Simulation summary

Ba2ZnN (Pnma) by r²SCAN+rVV10 => lightness (L*) 61, redness (a*) 1, b* 1, C* 2
BaSbSe2F (P-1) by r²SCAN+rVV10 => elastic stiffness C24 -1.0 GPa, elastic stiffness C25 1.3 GPa, elastic stiffness C26 0.2 GPa, elastic stiffness C34 -1.5 GPa, elastic stiffness C35 8.0 GPa, elastic stiffness C36 -0.2 GPa
Ca4PdAg (C2/c) by DFT (r2SCAN) => unscreened Drude plasma frequency ħω_p 3.13 eV, lowest bare plasma energy over all polarisations 2.68 eV, lowest plasmon frequency 9.42 eV, −Re(ε)/Im(ε) at a wavelength of 633 nm 1.6, α_s (opaque sample) 29 %, VLT (10 nm film) 57 %
KTcBr3 (C2/m) by r²SCAN+rVV10 => unsigned quadrupole coupling constant (QCC) of Tc 112 MHz, highest zero-field quadrupole resonance frequency of the Tc nuclei 18.7 MHz
C18H14FNO2 (P-1) by hybrid DFT (HSE06) => calculated E_g 3.55 eV
AcNiSbH (P3m1) by DFT (r2SCAN) => unsigned quadrupole coupling constant (QCC) of H 0.038 MHz, highest zero-field quadrupole resonance frequency of the H nuclei 0.029 MHz
Na3GeTe3 (P21/c) by r²SCAN+rVV10 shifted to the HSE06 gap => refractive index at 4° from [001] at a wavelength of 589 nm 2.84, index of refraction along b at a wavelength of 589 nm 2.96, principal refractive index at 589 nm (axis close to the bc-plane normal) 3.20
Sc3NTe3 (P21/c) by r²SCAN + spin-orbit coupling => bandgap (r2SCAN, SOC included) 0.70 eV